First-principles data

Task: estimate the HSE06 result for Au on Si's site next to interstitial F in diamond cubic Si (space group Fd-3m) (charge 0, spin 1, about Cs symmetry, nucleus: Si with 4 Si at 2.36 Å, 3.71 Å from the atom with the most spin, mean of 4 alike) (remark: the ground state is unsure; the isotropic part lacks core polarization).
Answer: Fermi-contact hyperfine coupling a for silicon-29 -8.82 MHz and A_dip(²⁹Si) (A∥ = A_iso + 2A_dip) -1.43 MHz